formula  system  theory  remark  result
H3PO4 attack on SiF3-CH2SiH3 (a cluster representing SiC or SiCO) in water leading to Si–C cleavage  3 extra explicit H2O, [etchant] = 1 M, associative alternative to the lowest pathway found  PBE0-D3(BJ)/SMD//B3LYP-D4  this method missed its lab check  Δ‡G at 25 °C (greatest increase from the reactants or any preceding local minimum) 147.9 kJ/mol
the aqueous cleavage of the Si-O bond of SiF3-OSiH3 (a cluster model of SiO2) by acid hydrolysis with H3O⁺  2 further explicit waters, etchant at 1 mol/L, associative path  DLPNO-CCSD(T)/CBS//B3LYP-D4 plus ωB97M-V/SMD solvation  this method missed its lab check; probably too high, as the hydronium must stay beside the bond  Δ‡G at 25 °C (greatest increase from the reactants or any preceding local minimum) 79.6 kJ/mol; per-bond log10 TST rate (rate in s⁻¹) for 1 M etchant at T = 25 °C -1.1
wet-chemical step in which aqueous OH⁻ breaks the Si-Cl bond on post-halogen-etch silicon (modeled as the cluster Si(SiH3)3-Cl)  6 extra explicit H2O, [etchant] = 1 M, associative alternative to the lowest pathway found  ωB97M-V/SMD//B3LYP-D4  this method missed its lab check; rough, as a constrained structure stands in for a saddle  Δ‡G at 25 °C (greatest increase from the reactants or any preceding local minimum) 30.4 kJ/mol
the aqueous cleavage of the W-N bond of WO2(OH)-NHWO2OH (a cluster model of the oxidised surface of a nitride of W) by HF2⁻  3 further explicit waters, etchant at 1 mol/L, an alternative to the lowest path found, a path on which the metal first binds the new group  ωB97M-V/C-PCM//B3LYP-D4  this method missed its lab check; the metal has fewer neighbors than in many solids, so may react far more easily than its film; the metal may hold too few waters; ωB97M-V's barriers on metals are below measured ones; forms with a further bridge, which can be much lower, were left out  Δ‡G at 25 °C (greatest increase from the reactants or any preceding local minimum) 52.7 kJ/mol
oxidative attack of ClO⁻ on the Si–Si bond of the SiH2F–SiH3 cluster model of Si in water  explicit solvation by 3 extra waters, 1 molar etchant, oxidation in more than one elementary step  PBE0-D3(BJ)/SMD//B3LYP-D4  this method missed its lab check; rough, as its top isn't a saddle; only the oxidant's O transfer was searched, and its Cl transfer may be much faster  Δ‡G at 25 °C (greatest increase from the reactants or any preceding local minimum) 41.6 kJ/mol; per-bond log10 TST rate (rate in s⁻¹) for 1 M etchant at T = 25 °C 5.5
Si–O bond cleavage in SiF3-OSiF3 (a cluster model of SiO2) by H3PO4 in aqueous solution  plus 3 explicit H2O, etchant conc. 1 M, proceeding associatively  r2SCAN-D4/SMD//B3LYP-D4  this method missed its lab check  Δ‡G at 25 °C (greatest increase from the reactants or any preceding local minimum) 34.5 kJ/mol; per-bond log10 TST rate (rate in s⁻¹) for 1 M etchant at T = 25 °C 6.7
the aqueous cleavage of the Zr-O bond of ZrF3-OSi(OH)3 (a cluster model of a silicate of Zr) by HF with H3O⁺  3 further explicit waters, etchant at 1 mol/L, its parts already together, a path on which the metal first binds the new group  r2SCAN-D4/SMD//B3LYP-D4  this method missed its lab check; the metal has fewer neighbors than in many solids, so may react far more easily than its film; the metal may hold too few waters; ωB97M-V's barriers on metals are below measured ones; forms with a further bridge, which can be much lower, were left out  Δ‡G at 25 °C (greatest increase from the reactants or any preceding local minimum) 33.5 kJ/mol; log10 of the Eyring rate constant per bond (s⁻¹) at 25 °C and 1 M preassociated etchant 6.9
HF2⁻-mediated Si–O bond scission in the SiO2 model cluster Si(OSiH3)F2-OSiH3 in water  4 extra explicit H2O, [etchant] = 1 M, associative alternative to the lowest pathway found  ωB97M-V/C-PCM//B3LYP-D4  this method missed its lab check  Δ‡G at 25 °C (greatest increase from the reactants or any preceding local minimum) 41.2 kJ/mol
combined attack of HF and H3O⁺ on a ScCl2(H2O)-OSc(OH)2(H2O) cluster representing Sc2O3 with Sc–O bond rupture in aqueous medium  microsolvated by 3 additional H2O, c(preassociated etchant) = 1 mol/L, entering ligand first adds to the metal center  r2SCAN-D4/SMD//B3LYP-D4  this method missed its lab check; the metal has fewer neighbors than in many solids, so may react far more easily than its film; the metal may hold too few waters; ωB97M-V's barriers on metals are below measured ones; forms with a further bridge, which can be much lower, were left out  Δ‡G at 25 °C (greatest increase from the reactants or any preceding local minimum) 41.8 kJ/mol; log10 of the Eyring rate constant per bond (s⁻¹) at 25 °C and 1 M preassociated etchant 5.5
OH⁻-mediated Ge–Si bond scission in the SiGe model cluster GeH2(SiH3)-SiH3 in water  1 M etchant, no further explicit water, direct path not via an adduct  DLPNO-CCSD(T)/CBS//B3LYP-D4 plus ωB97M-V/SMD solvation  this method missed its lab check; with so few waters the barrier may be far off; ωB97M-V's barriers for Ge and SiGe are far above those from measured etch rates  Δ‡G at 25 °C (greatest increase from the reactants or any preceding local minimum) 83.4 kJ/mol; per-bond log10 TST rate (rate in s⁻¹) for 1 M etchant at T = 25 °C -1.8
water attack that cleaves the Hf–N bond of the oxidized hafnium nitride surface model Hf(OH)3-NHHf(OH)3 in an aqueous medium  +3 explicit H2O, pure H2O, hydrolysis  r2SCAN-D4/SMD//B3LYP-D4  this method missed its lab check; the metal has fewer neighbors than in many solids, so may react far more easily than its film; the metal may hold too few waters; ωB97M-V's barriers on metals are below measured ones; forms with a further bridge, which can be much lower, were left out  Δ‡G at 25 °C (greatest increase from the reactants or any preceding local minimum) 61.0 kJ/mol; log₁₀(k_TST/s⁻¹) per bond (pure H₂O, 25 °C) 2.1
splitting of the germanium model compound GeH2(GeH3)-GeH3 at the Ge-Ge bond by the HF2⁻ anion in water  1 additional explicit water molecule(s), etchant 1 mol/L, direct mechanism without adduct  LC-ωPBE-D3(BJ)/SMD//B3LYP-D4  this method missed its lab check; a lower path may exist; with so few waters the barrier may be far off; ωB97M-V's barriers for Ge and SiGe are far above those from measured etch rates  Δ‡G at 25 °C (greatest increase from the reactants or any preceding local minimum) 160.3 kJ/mol; per-bond log10 TST rate (rate in s⁻¹) for 1 M etchant at T = 25 °C -15.3
the aqueous oxidation of the Ge-Si bond of GeH(SiH3)(OH)-SiH3 (a cluster model of SiGe) by ClO⁻  3 further explicit waters, etchant at 1 mol/L, an alternative to the lowest path found, one-step oxidation  ωB97M-V/C-PCM//B3LYP-D4  this method missed its lab check; only the oxidant's O transfer was searched, and its Cl transfer may be much faster; ωB97M-V's barriers for Ge and SiGe are far above those from measured etch rates  Δ‡G at 25 °C (greatest increase from the reactants or any preceding local minimum) 44.3 kJ/mol
Si–Ge bond cleavage in Si(OH)3-Ge(GeH3)3 (a cluster model of SiGe) by F⁻ in aqueous solution  plus 3 explicit H2O, etchant conc. 1 M, proceeding associatively  PBE0-D3(BJ)/SMD//B3LYP-D4  this method missed its lab check; ωB97M-V's barriers for Ge and SiGe are far above those from measured etch rates  Δ‡G at 25 °C (greatest increase from the reactants or any preceding local minimum) 45.5 kJ/mol; per-bond log10 TST rate (rate in s⁻¹) for 1 M etchant at T = 25 °C 4.8
aqueous cleavage of the Si-C bond of SiF3-CH2Cl (a cluster model of a low-k film, as made or after a plasma) by HF  plus 3 explicit H2O, etchant conc. 1 M, proceeding associatively  PBE0-D3(BJ)/SMD//B3LYP-D4  this method missed its lab check  Δ‡G at 25 °C (greatest increase from the reactants or any preceding local minimum) 133.0 kJ/mol; per-bond log10 TST rate (rate in s⁻¹) for 1 M etchant at T = 25 °C -10.5
H2O2-driven scission of the Hf–O bond of Hf(OH)3–OAl(OH)2(H2O), a cluster model of doped or mixed HfO2, in aqueous solution without O–O scission  alternative path (not the lowest found) with the incoming ligand adding to the metal first, 3 extra explicit waters, 1 M etchant  PBE0-D3(BJ)/SMD//B3LYP-D4  this method missed its lab check; the metal has fewer neighbors than in many solids, so may react far more easily than its film; the metal may hold too few waters; ωB97M-V's barriers on metals are below measured ones; forms with a further bridge, which can be much lower, were left out  Δ‡G at 25 °C (greatest increase from the reactants or any preceding local minimum) 57.5 kJ/mol
aqueous cleavage of the Si-Si bond of SiH2(NH2)-SiH3 (a cluster model of silicon-rich nitride) by F⁻  plus 3 explicit H2O, etchant conc. 1 M, proceeding associatively  ωB97M-V/SMD//B3LYP-D4  this method missed its lab check  Δ‡G at 25 °C (greatest increase from the reactants or any preceding local minimum) 66.8 kJ/mol; per-bond log10 TST rate (rate in s⁻¹) for 1 M etchant at T = 25 °C 1.1; decimal logarithm of the second-order Eyring rate coefficient per bond in dm³ mol⁻¹ s⁻¹ at 25 °C and infinite dilution 1.1
the aqueous cleavage of the Si-O bond of Si(OSi(OH)3)2(OH)-OSi(OH)3 (a cluster model of SiO2) by water (helped by H3PO4)  3 further explicit waters, etchant at 1 mol/L, an alternative to the lowest path found, associative path  PBE0-D3(BJ)/SMD//B3LYP-D4  this method missed its lab check  Δ‡G at 25 °C (greatest increase from the reactants or any preceding local minimum) 84.7 kJ/mol
the aqueous cleavage of the Si-Si bond of Si(OH)F-Si on an edge of a ten-atom cage cut from silicon and capped with H, as on a (100) face (a cluster model of silicon) by acid hydrolysis with H3O⁺  3 further explicit waters, etchant at 1 mol/L, associative path  LC-ωPBE-D3(BJ)/SMD//B3LYP-D4  this method missed its lab check; probably too high, as the hydronium must stay beside the bond  Δ‡G at 25 °C (greatest increase from the reactants or any preceding local minimum) 141.2 kJ/mol; per-bond log10 TST rate (rate in s⁻¹) for 1 M etchant at T = 25 °C -11.9
the aqueous cleavage of the Si-C bond of Si(OH)3-CH3 (a cluster model of a low-k organosilicate) by acid hydrolysis with H3O⁺  no further explicit waters, etchant at 1 mol/L, direct path with no adduct  ωB97M-V/C-PCM//B3LYP-D4  this method missed its lab check; a structure keeps a stray imaginary mode; with so few waters the barrier may be far off  Δ‡G at 25 °C (greatest increase from the reactants or any preceding local minimum) 127.5 kJ/mol; per-bond log10 TST rate (rate in s⁻¹) for 1 M etchant at T = 25 °C -9.5
H3PO4-assisted hydrolysis of the Si–O bond in SiF3-OHf(OH)3 (hafnium silicate cluster model) in aqueous solution  3 extra explicit H2O, [etchant] = 1 M, associative alternative to the lowest pathway found  PBE0-D3(BJ)/SMD//B3LYP-D4  this method missed its lab check; rough, as a constrained structure stands in for a saddle; the metal has fewer neighbors than in many solids, so may react far more easily than its film; the metal may hold too few waters; forms with a further bridge, which can be much lower, were left out  Δ‡G at 25 °C (greatest increase from the reactants or any preceding local minimum) 46.8 kJ/mol
Sn–O bond cleavage in Sn(OH)3-OSn(OH)3 (a cluster model of SnO2) by H3PO4 in aqueous solution  no further explicit solvent waters, etchant at 1 M, metal binds the new group first  ωB97M-V/SMD//B3LYP-D4  this method missed its lab check; the metal has fewer neighbors than in many solids, so may react far more easily than its film; the metal may hold too few waters; ωB97M-V's barriers on metals are below measured ones; forms with a further bridge, which can be much lower, were left out  Δ‡G at 25 °C (greatest increase from the reactants or any preceding local minimum) 44.5 kJ/mol; per-bond log10 TST rate (rate in s⁻¹) for 1 M etchant at T = 25 °C 5.0
H2PO4⁻-mediated In–O bond scission in the In2O3 model cluster In(OH)2(H2O)-OIn(OH)2(H2O) in water  pathway with the entering group first bound to the metal, at 1 M etchant with 3 more explicit waters  ωB97M-V/C-PCM//B3LYP-D4  this method missed its lab check; the metal has fewer neighbors than in many solids, so may react far more easily than its film; the metal may hold too few waters; ωB97M-V's barriers on metals are below measured ones; forms with a further bridge, which can be much lower, were left out  Δ‡G at 25 °C (greatest increase from the reactants or any preceding local minimum) 43.0 kJ/mol; per-bond log10 TST rate (rate in s⁻¹) for 1 M etchant at T = 25 °C 5.3
the aqueous oxidation of the Si-H bond of Si(SiH3)2F-H (a cluster model of silicon) by H2O2 with HCl  3 further explicit waters, etchant at 1 mol/L, its parts already together, multistep oxidation  LC-ωPBE-D3(BJ)/SMD//B3LYP-D4  this method missed its lab check  Δ‡G at 25 °C (greatest increase from the reactants or any preceding local minimum) 132.6 kJ/mol; log10 of the Eyring rate constant per bond (s⁻¹) at 25 °C and 1 M preassociated etchant -10.4